the reaction NbI5* → NbI4* + I* on Si-terminated NbSi2(10-12) precovered with 13.7 Si per nm², 1.53 nm² cell by RPBE//rev-vdW-DF2 (remark: the surface itself rearranges; the layer has a lower arrangement that the search missed; the barrier may be too high, as the path starts above the reactants' lowest state; no saddle was found on the path) => top of the proposed energy profile, referenced to the adsorbed reactant 0.56 eV
MoOF4* → MoF4* + O* on Mo(110) precovered with 14.3 Al/nm², 1.12 nm² cell by r2SCAN+rVV10//rev-vdW-DF2 (remark: the same calculation in rev-vdW-DF2 missed its lab check on clean surfaces' barriers; an adsorbed state may be short-lived; it may split as it lands; the barrier may be far too high, as the path may not begin at the reactant's lowest pose; the barrier may be far too high, as the top wasn't joined to the reactant; no saddle, as the path falls straight to the products) => top of the proposed energy profile, referenced to the adsorbed reactant 0.53 eV
reaction Ti(N(CH3)2)2Cl2* → Ti(CH3NCH2)(N(CH3)2)Cl2* + H* on Al-terminated γ-TiAl(110) precovered with 3.7 N(CH3)2 per nm², 1.37 nm² cell by rev-vdW-DF2 (remark: this method missed its lab check on clean surfaces' barriers; the program warned about an electronic state; no saddle was found on the path) => top of the proposed energy profile, referenced to the adsorbed reactant 1.69 eV, apparent activation energy along the proposed path, relative to the reactant in the gas phase 1.10 eV
Mo(CO)3* → Mo(CO)2* + CO* on the Mo/Si-terminated tetragonal MoSi2(110) surface by optB88-vdW//rev-vdW-DF2 (remark: the same calculation in rev-vdW-DF2 missed its lab check; no saddle, and the path may rise further) => top of the proposed energy profile, referenced to the adsorbed reactant 0.56 eV
reaction AlCl3* → AlCl2* + Cl* on Al-terminated Al3Ti(110) precovered with 3.6 CH3CH(CH3)O per nm², 1.4 nm² cell by rev-vdW-DF2 (remark: this method missed its lab check on clean surfaces' barriers; the layer rearranges into a higher form than its reference, and a lower one may exist; an adsorbed state may be short-lived; no saddle was found on the path) => top of the proposed energy profile, referenced to the adsorbed reactant 0.14 eV
AlH3(N(CH3)3)* → AlH2(N(CH3)3)* + H* on Ru(0001) precovered with 5.9 Cl per nm², 1.02 nm² cell by optB88-vdW//rev-vdW-DF2 (remark: the same calculation in rev-vdW-DF2 missed its lab check on clean surfaces' barriers; no saddle, as the path falls straight to the products; the top lies below the separated reactants or products) => top of the proposed energy profile, referenced to the adsorbed reactant -0.03 eV, apparent activation energy along the proposed path, relative to the reactant in the gas phase -3.50 eV
dissociation of adsorbed CH3CCH2 into adsorbed CH3CCH and H on the Si/Ti-terminated Ti5Si3(0001) surface by RPBE//rev-vdW-DF2 (remark: the program warned about an electronic state; no saddle, as the path falls straight to the products; the top lies below the separated reactants or products) => top of the proposed energy profile, referenced to the adsorbed reactant -0.02 eV
reaction Co(tmeda)Cl* → CoCl* + tmeda* on Co(0001), tmeda: tetramethylethylenediamine by r2SCAN+rVV10//rev-vdW-DF2 (remark: the same calculation in rev-vdW-DF2 missed its lab check; a pose with a barely broken bond is lower; no saddle, and the path may rise further) => top of the proposed energy profile, referenced to the adsorbed reactant 1.05 eV